Simulation summary

At the r2SCAN level, arsenopyrite-type RuSbTe shows a heat of formation of -0.36 eV/atom. According to HSE06, the (101) surface plane of Tm(NO3)3 [P2_1/c] (terminated by O (out of NO3), with O (out of NO), a half layer of O, N (out of NO), TmO, NO2 (out of NO3) and NO2 beneath, from the bulk band edges) (remark: 4f levels left out) has an ionization potential (IP) of 9.13 eV. According to r²SCAN with HSE06 band edges, a Cu interstitial in rhombohedral GaF3 (at the defect's most favorable μ limit) (remark: further charges may be stable) has a defect formation energy E^f for a mid-gap Fermi level of 0.54 eV. According to r2SCAN, the (01-1) surface plane of IrP3O9 [P-1] (O-terminated, with P beneath) has an outward displacement of the outermost O atoms relative to the slab centre of -0.04 Å.